| formula | symmetry | system | theory | remark | work function [eV] |
|---|---|---|---|---|---|
| Hf1 Mn2 P2(100) | No. 139 | 7.6 Å thin film | r2SCAN | doubtful | 4.38 |